Calculated properties

## interface between SiO₂ and Si(111) in model 2, Si dangling bond (backed by three Si, a centre of the Pb family) near the interface, z = 1.6 Å into Si, with z = 0 at interface 1
DFT (r2SCAN) results
remark: one site in one model; shallow levels aren't counted
ground-state charge state in the p-type limit (EF at the Si VBM): 0.00 e
thermodynamically stable charge state for EF at the Si CBM: -1 e

## V_O near an interface of HfO₂/SiO₂/Si(001), 2.7 Å into the amorphous SiO2 from interface 2, the first interface of SiO2 with HfO2, at a site bonded to 2 Si
HISS results
remark: one site in one model; shallow levels aren't counted
ground-state charge state in the p-type limit (EF at the Si VBM): 2 e
thermodynamically stable charge state for EF at the Si CBM: 0.00 e